{"compound": "Hf3TiO8", "space_group": "C2/m", "method": "DFT-HSE06", "average distance from the Ti site to its 6 nearest neighbors [Å]": 1.980}